formula; system; functional; remark; result
O_i in a-Ga-Zn-O (Ga:Zn = 5:1); charge -2, as an oxide ion, with O bonded to Ga at 1.83 Å, Ga at 1.88 Å, Zn at 1.93 Å; r2SCAN meta-GGA; a learned potential made the glass; "highest harmonic wavenumber of the defect's atoms, with the host held 697 cm-1; Bader charge of that O -1.31 e"
F-doped amorphous In-Ga-O (one F_O, In:Ga = 1:1); charge -1, as a fluoride ion, with two electrons trapped near it, with F bonded to Ga at 1.92 Å, In at 2.19 Å; r2SCAN meta-GGA; "a learned potential made the glass; the ion has left its site, so it's more like an interstitial near a neutral vacancy"; "highest harmonic wavenumber of the defect's atoms, with the host held 468 cm-1; Bader charge of that F -0.81 e"
single F-for-O substitution in an amorphous oxide with cation composition In:Ga:Zn = 1:3:2; charge -1, as a fluoride ion, with two electrons trapped near it, with F bonded to Ga at 1.94 Å, Zn at 2.37 Å, Zn at 2.41 Å; r2SCAN meta-GGA; "a learned potential made the glass; in a larger cell the conduction band may take its electrons; the ion has left its site, so it's more like an interstitial near a neutral vacancy"; "highest harmonic wavenumber of the defect's atoms, with the host held 380 cm-1; Bader charge of that F -0.81 e"
chlorine substituting for oxygen in amorphous InGaZnO4; charge -1, as a chloride ion, with two electrons trapped near it, with Cl bonded to Zn at 2.44 Å, Ga at 2.45 Å, In at 2.70 Å, In at 2.71 Å; r2SCAN meta-GGA; "a learned potential made the glass; in a larger cell the conduction band may take its electrons"; "highest harmonic wavenumber of the defect's atoms, with the host held 292 cm-1; Bader charge of that Cl -0.68 e"
interstitial F in amorphous In-Ga-Zn-O with an In:Ga:Zn atomic ratio of 1:4:1; defect charge -1, fluoride anion with In–F bonds of 2.19 Å and 2.21 Å; r2SCAN meta-GGA; a learned potential made the glass; "highest harmonic wavenumber of the defect's atoms, with the host held 355 cm-1; Bader charge of that F -0.81 e"
F-doped amorphous Ga-Zn-O (one F_O, Ga:Zn = 2:1); charge -1, as a fluoride ion, with two electrons trapped near it, with F bonded to Ga at 1.81 Å; r2SCAN meta-GGA; "a learned potential made the glass; the ion has left its site, so it's more like an interstitial near a neutral vacancy"; "highest harmonic wavenumber of the defect's atoms, with the host held 500 cm-1; Bader charge of that F -0.77 e"
F-doped amorphous In-Ga-O (one F_O, In:Ga = 3:1); charge -1, as a fluoride ion, with two electrons trapped near it, with F bonded to Ga at 2.01 Å, In at 2.24 Å, In at 2.30 Å; r2SCAN meta-GGA; "a learned potential made the glass; in a larger cell the conduction band may take its electrons"; "highest harmonic wavenumber of the defect's atoms, with the host held 374 cm-1; Bader charge of that F -0.82 e"
interstitial F in amorphous In-Ga-Zn-O with an In:Ga:Zn atomic ratio of 3:2:1; charge state -1, F⁻ ion bound to one In at 2.07 Å and one Zn at 2.11 Å; r2SCAN meta-GGA; a learned potential made the glass; "highest harmonic wavenumber of the defect's atoms, with the host held 426 cm-1; Bader charge of that F -0.79 e"
single N-for-O substitution in an amorphous oxide with cation composition In:Ga:Zn = 5:1:3; charge -1, as a nitride ion, with N bonded to Zn at 1.87 Å, Zn at 1.95 Å, In at 2.07 Å, In at 2.11 Å; r2SCAN meta-GGA; a learned potential made the glass; "highest harmonic wavenumber of the defect's atoms, with the host held 693 cm-1; Bader charge of that N -1.51 e"
single F-for-O substitution in an amorphous oxide with cation composition In:Ga:Zn = 2:3:1; charge state +1, F⁻ ion bound to one Ga at 1.89 Å and one In at 2.12 Å; r2SCAN meta-GGA; a learned potential made the glass; "highest harmonic wavenumber of the defect's atoms, with the host held 503 cm-1; Bader charge of that F -0.80 e"
interstitial F in amorphous Ga-Zn oxide (Ga:Zn = 1:5); charge -1, as a fluoride ion, with F bonded to Zn at 1.98 Å, Zn at 2.08 Å; r2SCAN meta-GGA; a learned potential made the glass; "highest harmonic wavenumber of the defect's atoms, with the host held 378 cm-1; Bader charge of that F -0.80 e"
F on O's site in amorphous In-Ga oxide (In:Ga = 1:2); charge +1, as a fluoride ion, with F bonded to Ga at 1.84 Å, In at 2.38 Å, In at 2.62 Å; r2SCAN meta-GGA; a learned potential made the glass; "highest harmonic wavenumber of the defect's atoms, with the host held 495 cm-1; Bader charge of that F -0.80 e"